crystal	space group	theory	result
tetragonal NaCu₁₅P₁₆N₃₂	I4̄, no. 82	r²SCANh	D_calc 5.19 g/cc; E_compound − E_competing phases 16 meV/atom
tetragonal Cd₂AsBr	I4̄2d, no. 122	r²SCAN+rVV10	D_calc 5.15 g/cc; E_compound − E_competing phases 47 meV/atom; cohesive energy 2.23 eV per atom